First-principles data

compound; symmetry; functional; volume [Å³ per atom]
PbGeSi8; R3m; PBEsol; 22
Ca2AuIn3; Cm; PET-OMat-S (machine-learned potential); 26
Sc2VPd3; P2/m; r²SCAN; 17
Zn3SSeTe; Cm; LDA; 22